Computed values

Crystal & Symmetry & System & Functional & Remark & Result \\
\hline
LiTlS & P4/nmm & - & r2SCAN+rVV10 & - & hole mass (harmonic mean over directions) 0.784 m_e \\
ilmenite-type MgGeO3 & R-3 & +0.5% uniaxial strain along [0001] & r²SCAN & - & mean transverse strain -0.083 % \\
potassium beryllium phosphide KBeP & P-6m2, No. 187 & - & HSE06 & without LO-TO splitting & highest zone-center phonon 620 cm-1 \\
TiSi2-type TiGe$_{2}$ & - & - & HSE06 & - & formation energy -0.43 eV/atom \\
K2NaLiZn2Te4 & C222 & - & PBEsol+D3 & - & hole mass (harmonic mean over directions) 0.537 m_e \\
2H-SnS2 & P-3m1 & -1.5% biaxial strain in the (0001) plane & r2SCAN+D3(BJ) & - & energy relative to the unstrained cell 5.616 meV/atom; mean in-plane stress, positive in tension -2.624 GPa \\
C$_{2}$BiO$_{3}$ & C2/m, No. 12 & biaxially strained by -2.4% in the (100) plane & evGW@r2SCAN & - & theoretical band gap 4.57 eV \\
ZrSnSe2Te2 & Pm & - & r²SCAN & - & theoretical band gap 0.00 eV \\
thortveitite-type Sc$_{2}$Ge$_{2}$O$_{7}$ & C2/m, No. 12 & - & r²SCAN & - & volume 12.6 Å³/atom \\
barium thallium indium antimonide Ba$_{4}$Tl$_{3}$InSb$_{4}$ & Cm, No. 8 & - & r²SCAN & doubtful & static dielectric constant 16.9 \\
Te$_{2}$P$_{2}$Se & C2/m, No. 12 & - & r2SCAN+D3(BJ) & - & highest zone-centre vibration of the computed cell 331.5 cm⁻¹ \\
ordered Ga$_{0.5}$Al$_{0.5}$P$_{0.25}$As$_{0.75}$ & R3m, No. 160 & constrained to the In$_{2}$Al$_{2}$PAs$_{3}$ lattice & PBEsol & without LO-TO splitting & highest zone-center phonon 332 cm-1 \\
ordered In$_{0.2}$Al$_{0.8}$As$_{0.8}$Sb$_{0.2}$ & Imm2, No. 44 & - & PBEsol & - & bulk modulus 64 GPa \\
TaGa2 & P4/mmm & - & PBEsol & - & volume 20.1 Å³/atom \\
intermetallic Y$_{3}$PdMg$_{2}$ & P4/mmm, No. 123 & - & HSE06 & - & bulk modulus 53 GPa \\
rubidium palladium fluoride Rb$_{2}$PdF$_{6}$ & P-3m1, No. 164 & - & vdW-DF2 & without LO-TO splitting & highest zone-center phonon 524 cm-1 \\